[HSE06 on r2SCAN geometries] amorphous InGaZnO4 (cooled at 3 K/ps), O atom (bonded to 1 In, 1 Ga and 1 Zn; 2.55 Å from the defect) at an O vacancy (charge +2; the missing O was bonded to 2 In, 1 Ga and 1 Zn; nearest metals Zn at 2.0 Å, In at 2.4 Å, Ga at 2.6 Å, In at 2.8 Å and Zn at 3.2 Å) (remark: such values missed their lab check; a learned potential made the glass): ¹⁷O quadrupolar coupling constant C_Q = 6.20 MHz
[LAK on r2SCAN geometries] amorphous In2O3, O atom (bonded to 4 In; 3.43 Å from the defect) at interstitial H (charge -1; as a hydroxyl; nearest metals In at 2.7 Å, In at 2.7 Å, In at 2.8 Å, In at 3.0 Å and In at 3.1 Å) (remark: such values missed their lab check; a learned potential made the glass; it may ionize in a larger cell; metals trap two of the electrons, and in HSE06 such forms are almost never as stable as charge +1): ¹⁷O quadrupolar coupling constant C_Q = 1.63 MHz